First-principles data

Compound & Symmetry & System & Functional & Remark & Result \\
\hline
alpha-PbO2-type MgF$_2$ & - & S$_\text{F}$ defect & r²SCAN with HSE06 band edges & further charges may be stable & PL FWHM (300 K, hole capture, initial charge -1) 0.85 eV \\
tetragonal SnO & - & N$_\text{O}$-Ga$_\text{Sn}$ complex & DFT (r2SCAN) & - & (2-/0) transition level above the valence band 0.39 eV \\
CdMgTe$_2$ & Pmc2$_1$ & Mg$_\text{Cd}$ defect, in the growth that favours it most & r²SCAN+rVV10 with HSE06 band edges & - & formation energy in the 0 charge state with the Fermi level at the valence band maximum -0.02 eV \\
KMgP3O9 & P-6c2 & C on O's site, site 12l at 0.07 0.41 0.12 & r²SCAN with HSE06 band edges & - & no. of unpaired electrons for defect charge +3 1; no. of unpaired electrons for defect charge +2 0.00; no. of unpaired electrons for defect charge +1 1; no. of unpaired electrons for defect charge 0 2; no. of unpaired electrons for defect charge -1 1; no. of unpaired electrons for defect charge -2 0.00 \\
PdCaBN & P4/nmm & - & DFT (r2SCAN) & - & d$_{NN}$(B–N) 1.36 Å; d$_{NN}$(Pd–B) 2.27 Å; d$_{NN}$(Ca–N) 2.38 Å \\
(001)-oriented TaTmO$_4$ surface & P2/c & terminated by a half-occupied layer of O over O & DFT (r2SCAN) & - & surface formation energy 1.4 J m⁻² \\
monoclinic HfO$_2$ & - & V$_\text{Hf}$-W$_\text{Hf}$ complex & hybrid DFT (HSE06) & W_Hf–v_Hf can rearrange into a lower defect & (3-/2-) triple acceptor level above the valence band 3.94 eV; (3-/2-) triple acceptor level below the conduction band 1.75 eV \\
(102)-oriented AgBS$_2$ surface & I-42d & terminated by S over Ag$_2$B$_2$S$_2$, from the bulk band edges & hybrid DFT (HSE06) & - & electron affinity 3.2 eV \\
(001)-oriented Ta$_3$InO$_9$ surface & P2$_1$/m & terminated by 2 O over In & DFT (r2SCAN) & - & offset of occupied surface levels above the VB edge 0.23 eV; direction-averaged surface stress (tensile positive) -2.1 N/m \\
PdSiSe3 & C2/m & (100) surface, ending in Se over Se and Pd & r²SCAN+rVV10 & - & surface formation energy 0.2 J m⁻² \\
Tl$_2$PbSe$_2$O$_8$ & R-3m & V$_\text{O}$ defect, site 6c at 0 0 0.32, in equilibrium with the phases into which the crystal would decompose & r²SCAN+rVV10 with HSE06 band edges & further charges may be stable; The perfect crystal gains by a distortion that a defect or a carrier set off in another calculation, so it is probably unstable at 0 K, and these numbers are for the undistorted form & defect formation energy E^f for a mid-gap Fermi level -0.05 eV \\
(0001)-oriented ZrSc$_2$O surface & P6$_3$/mmc & terminated by a half-occupied layer of O over Sc & DFT (r2SCAN) & - & direction-averaged surface stress (tensile positive) -2.0 N/m \\